Calculated properties

| Compound | System | Theory | Remark | Surface distortion energy [eV] | Adsorbate distortion energy [eV] | Interaction term of the adsorption energy, with adsorbate and surface in their deformed geometries [eV] | Nonlocal dispersion component of E_ads [eV] |
|---|---|---|---|---|---|---|---|
| MoF6 adsorbed on chlorinated monoclinic HfO2(-111), with 2.3 terminal Cl and 6.9 bridging Cl per nm² | coverage 0.76 per nm², intact | r2SCAN+rVV10 | - | 0.00 | 0.00 | -0.33 | -0.24 |
| octafluorocyclobutane adsorbed on dried amorphous SiO2, with strained, exposed Si and 1.4 free OH per nm² | undissociated, 0.69 molecules/nm² | r2SCAN+rVV10 | one small patch, and a learned potential made the glass; the surface is metastable, as it has a lower form | 0.01 | 0.02 | -0.57 | -0.34 |
| HfCp(NMe2)3 adsorbed on bare θ-TaN(0001), ending in Ta | undissociated, 1.12 molecules/nm² | r2SCAN+rVV10 | the surface is metastable, as it has a lower form | 0.31 | 2.29 | -6.21 | -1.50 |
| MoF6 adsorbed on amorphous Si3N4 with 4.3 NH2 and 4.3 NH per nm² | coverage 0.86 per nm², intact | r2SCAN+rVV10 | the gap nearly closes, so it's sensitive to the cell and method; one small patch, and a learned potential made the glass; the surface is metastable, as it has a lower form; at best metastable, as a reacted form is lower in r2SCAN+rVV10 | 0.27 | 1.06 | -2.56 | -0.41 |